Calculated properties

Sn2AlTaO6 in R-3, on the lattice of Ge2AlTaO6 by r2SCAN+rVV10 => harmonic mean of the directional hole effective masses 0.347 m_e
C18H10Cl2O2S2 in P-1, under an applied pressure of 1.5 GPa by r2SCAN+D3(BJ) => harmonic mean of the directional hole effective masses 3.905 m_e
Cs2I6RbTl3 in C2/m by r2SCAN meta-GGA (remark: doubtful) => harmonic mean of the directional hole effective masses 2.723 m_e
H2O6P2Zr in P-3m1, (0001) biaxial strain, ε = +1.6% by r2SCAN+D3(BJ) => harmonic mean of the directional hole effective masses 1.874 m_e, energy difference ΔE with respect to the unstrained lattice 3.985 meV/atom, average of the two in-plane principal stresses (tension taken as positive) 3.410 GPa
2H-CuO2Y in P63/mmc, (10-10) biaxial strain, ε = +1.2% by DFT (PBEsol) (remark: doubtful) => harmonic mean of the directional hole effective masses 1.666 m_e
Pb2Te3 in C2/c by r2SCAN meta-GGA => harmonic mean of the directional hole effective masses 0.192 m_e
AgIO2Sr2 in R-3m by r2SCAN meta-GGA => harmonic mean of the directional hole effective masses 0.729 m_e, median photon energy of the optical transitions 7.213 eV
MoO5Sr2 in I4mm, with the lattice vectors of Ba2MoO5 by r2SCAN meta-GGA (remark: doubtful) => harmonic mean of the directional hole effective masses 3.759 m_e